trigonal Ag2GaAlO4 (P-3m1) (temperature: 300, bands: hse06, carriers: holes, doping: 19) was studied in phonons at Γ and the response to a field (r2SCAN), where its total (electronic + ionic) dielectric constant passed to AMSET equals 10.4 and its ħω_po equals 61 meV. trigonal InGeTe3 (P-31m) (temperature: 900, carriers: electrons, doping: 19) was studied in phonons at Γ and the response to a field (r2SCAN+rVV10), where its total (electronic + ionic) dielectric constant passed to AMSET equals 18.1 and its ħω_po equals 16 meV. Within phonons at Γ and the response to a field (r2SCAN+rVV10), trigonal Mg2ZnAs2 (P3m1) (temperature: 900, bands: hse06, carriers: holes, doping: 19) is found to have a total (electronic + ionic) dielectric constant passed to AMSET of 24.7 and a ħω_po of 30 meV. pyrite-type CdSe2 (Pa-3) was studied in phonons at Γ and the response to a field (r2SCAN), where its total (electronic + ionic) dielectric constant passed to AMSET equals 16.0 and its ħω_po equals 18 meV.